Computed values

## the reaction CH3NC(C)O* → CH3NCO* + C* on Ru(10-11)
RPBE//rev-vdW-DF2 results
reaction barrier measured from the adsorbed reactant: 0.66 eV

## the reaction BOC(CH3)(CHC(CH3)(O))* → acac* + B* on Mo(110), acac: acetylacetonate
optB88-vdW//rev-vdW-DF2 results
remark: the same calculation in rev-vdW-DF2 missed its lab check
reaction barrier measured from the adsorbed reactant: 1.05 eV

## the reaction BCl3* → BCl2* + Cl* on Rh(111)
r2SCAN+rVV10//rev-vdW-DF2 results
remark: the same calculation in rev-vdW-DF2 missed its lab check; the slab's lower magnetic state isn't used
reaction barrier measured from the adsorbed reactant: 0.06 eV
ETS − E(gas-phase reactant): -1.70 eV